Formula, Space group, Theory, Energy of mixing from KHBr2 and CsHBr2 in the I4/mcm structure [meV/atom]
KCsH₂Br₄, I422, SCAN, 16.88